Formula & Symmetry & Functional & Result \\
\hline
Zr4AlN2 & Cmcm & r2SCAN meta-GGA & ΔH_f -1.26 eV atom⁻¹ \\
Li2SiSe3 & Cmc21 & r2SCAN's bands fitted to HSE06's (with spin-orbit coupling) & HSE06+SOC band gap of the bands used 3.22 eV \\